1. In3Al3As2Sb4 in P3m1, trigonal, neutral aluminum-site vacancy (site 2 of 3), supercell of 48 atoms: DFT (LDA) (remark: doubtful) net spin moment of the cell 0.052 μB, largest spin moment on one atom 0.014 μB
2. alpha-Si3N4 in P31c, Al substituting for Si (site 2 of 2), 1 in 12: DFT (LDA) (remark: doubtful) net spin moment of the cell 0.354 μB, largest spin moment on one atom 0.062 μB